Simulation summary

Compound, Functional, Remark, n, Double refraction, experiment
orthorhombic S3Sb2, revPBE, "it relaxed far from the starting structure; of the electrons alone, at long wavelengths", 2.65, 1.33, "refractive index 4.49 (stibnite, at 589.3 nm, lower of two directional values), size of the birefringence 0.37 (stibnite, single crystal, at 431 nm, difference of two measured principal indices)"